DFT results

Formula, Space group, System, Functional, Result, experiment
Cs2ZnSe2, Ibam, -, G0W0@r²SCAN (with r²SCAN's spin-orbit coupling added), "theoretical Eg^dir (G0W0+SOC) 3.94 eV; theoretical direct QP gap minus fundamental QP gap (G_0W_0, SOC included) 0.06 eV", -
AuPdY, "Cmcm, orthorhombic", -, r²SCAN, ΔHf -0.9 eV/atom, -
β-gallium selenide, "P6₃/mmc, hexagonal", iodine in an interstitial position, the study of a defect in DD-RSH-CAM (with r²SCAN+rVV10's lattice and size correction), depth of the defect donor level below the conduction band edge (DD-RSH-CAM functional) 0.75 eV; DD-RSH-CAM depth of the defect's deepest level from the nearer band edge 0.75 eV, -
InAl31Sb16P16, C2, (11-1) surface, r²SCAN, E_surf 0.8 J/m^2, -
Rh₄Sn₄Sr₃(100) surface, "I-43m, cubic", -, r²SCAN, E_surf 1.1 J/m^2, -
CrHf₁₄O₃₂Zr, "P1, triclinic", -, r²SCAN, atomic volume 11 Å³/atom, -
SSeSn, "P2₁/c, monoclinic", -, r²SCAN+rVV10, atomic volume 29 Å³/atom, -
rock-salt BaSe, Fm-3m, -, r²SCAN+rVV10, D_calc 4.98 g/cm^3; signed distance to the hull of all other phases (positive above) -340 meV/atom; cohesive energy 4.86 eV/atom, "density 5.02 g/cm³ (B1), cohesive energy 186 kcal/mol (six-coordinate structure)"